LaRhPdGa2 (I-4m2), Li substituting for Pd, 1 in 5
functional: GGA-PBEsol
substitution energy E_sub: 1.2 eV

γ-CuTi-type AgTi, gold-for-titanium substitution (Au(Ti)), substitution level 1/16
functional: PET-MAD-S 1.6 (machine-learned potential)
substitution energy E_sub: -0.1 eV

Pt-Ni compound Pt2Ni3 (I4/mmm), copper-for-platinum substitution (Cu(Pt)), substitution level 1/10
functional: HSE
remark: doubtful: the cells may be in different spin or electronic states, so their differences needn't come from the stated change
substitution energy E_sub: -0.7 eV

MoS2Se2Ta, nitrogen-for-sulfur substitution (N(S)) (next to 2 Mo and 1 Ta) in a sheet, substitution level 1/12
functional: PET-OMAD-S (machine-learned potential)
substitution energy E_sub: 1.5 eV

Mn-Fe-Pd-Ni compound MnFe3PdNi (Pm), cobalt-for-palladium substitution (Co(Pd)), substitution level 1/6
functional: HSE
remark: doubtful: it includes the strain energy of another functional's geometry
substitution energy E_sub: 0.4 eV

LaZrSi (lanthanum zirconium silicide) (P4/nmm), hafnium-for-zirconium substitution (Hf(Zr)), substitution level 1/8
functional: r²SCAN
substitution energy E_sub: 0.1 eV

Ga3S2Se, lead-for-gallium substitution (Pb(Ga)) (site 4 of 6) in a sheet, substitution level 1/18
functional: LDA
remark: doubtful: it includes the strain energy of another functional's geometry
substitution energy E_sub: 2.0 eV

zircon LuO4V, ruthenium-for-vanadium substitution (Ru(V)), substitution level 1/6
functional: HSE
remark: doubtful: it includes the strain energy of another functional's geometry
substitution energy E_sub: 7.5 eV

2H-AgAlO2, arsenic-for-aluminum substitution (As(Al)), substitution level 1/8
functional: OFR2
remark: doubtful: it includes the strain energy of another functional's geometry
substitution energy E_sub: 6.8 eV

MgYAg6 (C2/m), Ta substituting for Y, 1 in 4
functional: rev-vdW-DF2
remark: doubtful: it includes the strain energy of another functional's geometry
substitution energy E_sub: 2.7 eV

CaCo2P2 (P3221), Rh substituting for Co (site 2 of 2), 1 in 12
functional: GAM
remark: doubtful: it includes the strain energy of another functional's geometry
substitution energy E_sub: -0.7 eV

Ru-Al compound RuAl2 (I4/mmm), titanium-for-aluminum substitution (Ti(Al)), substitution level 1/18
functional: BEEF-vdW
substitution energy E_sub: 0.6 eV

Ca-Zn-Al compound Ca2Zn7Al (P-4m2), lanthanum-for-calcium substitution (La(Ca)), substitution level 1/8
functional: r2SCAN+SOC
remark: doubtful: it includes the strain energy of another functional's geometry
substitution energy E_sub: -0.8 eV

Mg2O4Si (Cmc21), yttrium-for-magnesium substitution (Y(Mg)) (4-fold site), substitution level 1/12
functional: r2SCAN+SOC
substitution energy E_sub: 2.1 eV

Hf-Cu-Zn compound HfCuZn (P31m), magnesium-for-zinc substitution (Mg(Zn)), substitution level 1/9
functional: LDA
remark: doubtful: it includes the strain energy of another functional's geometry
substitution energy E_sub: 0.8 eV

ScAlO3 perovskite (Pnma), Hf substituting for Al, 1 in 8
functional: HSE
substitution energy E_sub: 2.3 eV

Pb3TiSn2O9 (lead titanium tin oxide) (P3m1), bismuth-for-lead substitution (Bi(Pb)) (site 3 of 3), substitution level 1/6
functional: r²SCAN
substitution energy E_sub: 2.1 eV

AgInSe2 (silver indium selenide) (R-3m), arsenic-for-silver substitution (As(Ag)), substitution level 1/13
functional: GGA-PBEsol
substitution energy E_sub: -0.1 eV

Ga2Al3As2Sb3 (R3m), In substituting for Al (next to 3 As and 1 Sb), 1 in 12
functional: HSE
substitution energy E_sub: 0.2 eV

Ca3Zn2Ga9 (C2/m), Ba substituting for Ca (12-fold site), 1 in 6
functional: optB88-vdW
remark: doubtful: it includes the strain energy of another functional's geometry
substitution energy E_sub: 0.1 eV

Cu2HgS3SnTe (Cm), phosphorus-for-sulfur substitution (P(S)) (site 2 of 2), substitution level 1/12
functional: SevenNet-0 (machine-learned potential)
substitution energy E_sub: 0.7 eV

PdSe2 (Pa-3), Re substituting for Pd, 1 in 8
functional: TM
remark: doubtful: it includes the strain energy of another functional's geometry
substitution energy E_sub: 0.2 eV

MgPbF6 (magnesium lead fluoride) (R-3), indium-for-lead substitution (In(Pb)), substitution level 1/4
functional: TM
remark: doubtful: it includes the strain energy of another functional's geometry
substitution energy E_sub: 0.6 eV

Bi2Te3-type In2Te3 (R-3m), gallium-for-indium substitution (Ga(In)), substitution level 1/14
functional: BEEF-vdW
remark: doubtful: it includes the strain energy of another functional's geometry
substitution energy E_sub: 0.2 eV

Ti4Co7Ge6 (titanium cobalt germanide) (Im-3m), tantalum-for-titanium substitution (Ta(Ti)), substitution level 1/8
functional: PET-OMat-S (machine-learned potential)
substitution energy E_sub: 0.8 eV

Cu2GeO4 (Fddd), tungsten-for-germanium substitution (W(Ge)), substitution level 1/4
functional: GGA-PBEsol
substitution energy E_sub: -1.6 eV

Y5Ge3 (P63/mcm), Mg substituting for Ge, 1 in 12
functional: r2SCAN+D3(BJ)-ATM
substitution energy E_sub: 3.3 eV

TaW2 (I4/mmm), V substituting for W, 1 in 18
functional: HSE
substitution energy E_sub: 0.2 eV

As3Sc4Te (P63/mmc), lead-for-arsenic substitution (Pb(As)) (site 1 of 2), substitution level 1/18
functional: r2SCAN+rVV10
substitution energy E_sub: 2.7 eV

ordered La3SnTe1.5S0.5 (P-1), hafnium-for-lanthanum substitution (Hf(La)) (next to 2 S, 1 Sn and 3 Te), substitution level 1/18
functional: HSE
remark: doubtful: it includes the strain energy of another functional's geometry
substitution energy E_sub: 3.2 eV

Ca2Cu4SiGe (P-3m1), Pd substituting for Cu (next to 3 Cu and 3 Si), 1 in 16
functional: GGA-PBEsol
substitution energy E_sub: -0.9 eV

Ba2Sn3S8 (C2/m), Br substituting for S (site 2 of 3), 1 in 16
functional: r²SCAN
substitution energy E_sub: -0.2 eV